Computed values

crystal & space group & theory & volume [A^3/atom] \\
\hline
orthorhombic AlTiY$_2$ & No. 51 & r2SCAN & 24.9 \\
triclinic Au$_2$SbSe$_3$ & No. 1 & r2SCAN+rVV10 & 25.3 \\
monoclinic WCoYNaO$_6$ & No. 4 & r2SCAN+U & 11.5 \\
tetragonal Al$_2$CoMn & No. 123 & r2SCAN & 12.4 \\